First-principles data

* LiZnSb (F-43m): r2SCAN m_e* 0.22 mₑ
* γ-manganese monosulfide: r2SCAN+rVV10 m_e* 1.98 mₑ
* Tl2MnVBr6 (P21/c): r2SCAN+U+rVV10 m_e* 0.96 mₑ
* tetragonal NaInTe₂ (I4/mcm, tetragonal): r2SCAN+rVV10 m_e* 0.26 mₑ
* tetragonal Cd₃Te₂Br₂ (P4̄m2, tetragonal): r2SCAN+rVV10 m_e* 0.16 mₑ
* orthorhombic Ga₃SbSe₂Br₂ (Imm2, orthorhombic): r2SCAN m_e* 0.37 mₑ
* As2Te3 (P-3m1): r2SCAN m_e* 0.10 mₑ; vs observed: As2Te3 (C2/m): electron mass 0.36 m_e (300 K)
* tetragonal Cs₂MnSnCl₆ (P4/mmm, tetragonal): r2SCAN+rVV10 m_e* 0.63 mₑ
* SrPdCl6 (R-3m): r2SCAN+rVV10 m_e* 0.41 mₑ
* monoclinic ThTe₂I₂ (C2/m, monoclinic): r2SCAN+rVV10 m_e* 0.43 mₑ
* monoclinic cesium chromium tribromide (C2/c, monoclinic): r2SCAN+rVV10 m_e* 4.04 mₑ
* InRhSe2Cl2 (P21/m): r2SCAN+rVV10 m_e* 1.20 mₑ
* tetragonal magnesium indium telluride (I4̄2m, tetragonal): r2SCAN+rVV10 m_e* 0.16 mₑ
* defect chalcopyrite CdGa2Te4 (I-4): r2SCAN+rVV10 m_e* 0.36 mₑ
* monoclinic TlCrSnS₄ (P2/m, monoclinic): r2SCAN+rVV10 m_e* 0.82 mₑ
* tetragonal LiIn₂SbSe₂ (I4̄m2, tetragonal): r2SCAN+rVV10 m_e* 0.10 mₑ
* orthorhombic MgAl₂Ge₂O₈ (Cmce, orthorhombic): r2SCAN m_e* 0.38 mₑ
* HfSeIBr (Pnma): r2SCAN+rVV10 m_e* 0.86 mₑ
* orthorhombic LaInI₄ (Amm2, orthorhombic): r2SCAN+rVV10 m_e* 3.03 mₑ
* monoclinic NiCr₂Se₂S₂ (C2/m, monoclinic): r2SCAN+rVV10 m_e* 2.08 mₑ
* orthorhombic CsGeIBr₂ (Amm2, orthorhombic): r2SCAN+rVV10 m_e* 0.14 mₑ
* TiIrBi (F-43m): r2SCAN+D4 m_e* 0.53 mₑ
* rhombohedral InTaO₃ (R3̄, rhombohedral): r2SCAN+rVV10 m_e* 1.02 mₑ
* α-SnSe (Pnma): r2SCAN+rVV10 m_e* 0.23 mₑ